Calculated properties

With GGA-PBEsol, we obtain for TiNbC2 (space group P4/mmm) (+1.5% biaxial strain in the (001) plane) a cell parameter a of 3.146 angstrom, a cell parameter along the c axis of 4.348 angstrom, a mass density of 6.360 g/cm³, a mean NN distance of 2.174 angstrom, a minimum distance from C to its nearest neighbors of 2.174 angstrom and a maximum distance from C to its first-shell neighbors of 2.224 angstrom.
Calculations on SnNbS2Se2 (space group P3m1) (at a pressure of 4 GPa) with PBE+D3(BJ) yield a cell parameter a of 3.454 angstrom, a cell parameter along the c axis of 11.51 angstrom, a mass density of 6.055 g/cm³, a mean NN distance of 2.562 angstrom, a minimum distance from Nb to its nearest neighbors of 2.467 angstrom and a maximum distance from Nb to its first-shell neighbors of 2.605 angstrom.